Calculations on V_O defect in the interface region of a-HfO2 on a-SiO2 (1.5 Å into the amorphous SiO2 from interface 1) with TASK (remark: one site in one model; shallow levels aren't counted) yield a preferred charge state for a Fermi level at the valence band top of amorphous HfO2 of 2 e and a most stable charge state when EF lies at the CBM of a-HfO2 of 0.00 e.